{"formula": "bulk diffusion of S in fcc Rh", "xc": "r²SCAN", "remark": "this method missed its lab check", "migration energy of the substitutional sulfur–rhodium vacancy complex [eV]": 1.05, "migration barrier of the S interstitial or interstitialcy [eV]": 1.87}